Formula  Space group  Theory  Result
CaThV₂O₈  I-4m2  r2SCAN + SOC  spin splitting of the valence band 0.00 meV; magnitude of the conduction-band spin splitting 0.00 meV
MgAlF5  C2/c  r2SCAN + SOC  spin splitting of the valence band 0.00 meV; α (VB spin splitting) 0.00 eV Å; magnitude of the conduction-band spin splitting 0.00 meV; spin-splitting coefficient α for conduction electrons 0.00 eV Å
Cs₃KCd₂Br₈  P-3m1  r2SCAN + SOC  spin splitting of the valence band 0.00 meV; α (VB spin splitting) 0.00 eV Å; magnitude of the conduction-band spin splitting 0.00 meV; spin-splitting coefficient α for conduction electrons 0.00 eV Å
ZnAl2Te2Se2  C2  r2SCAN + SOC  spin splitting of the valence band 0.00 meV; α (VB spin splitting) 0.11 eV Å; magnitude of the conduction-band spin splitting 6 meV; spin-splitting coefficient α for conduction electrons 0.23 eV Å
potassium tetraperoxoniobate(V) (K₃Nb(O₂)₄)  I-42m  r2SCAN + SOC  spin splitting of the valence band 0.00 meV; magnitude of the conduction-band spin splitting 0.00 meV
BaGeS₃  P2₁/c  r2SCAN + SOC  spin splitting of the valence band 0.00 meV; α (VB spin splitting) 0.00 eV Å; magnitude of the conduction-band spin splitting 0.00 meV; spin-splitting coefficient α for conduction electrons 0.00 eV Å
Zn4AsNI2  I-4  r2SCAN + SOC  spin splitting of the valence band 0.00 meV; magnitude of the conduction-band spin splitting 0.00 meV
K2SeBr4  I4/mmm  r2SCAN + SOC  spin splitting of the valence band 0.00 meV; α (VB spin splitting) 0.00 eV Å; magnitude of the conduction-band spin splitting 0.00 meV; spin-splitting coefficient α for conduction electrons 0.00 eV Å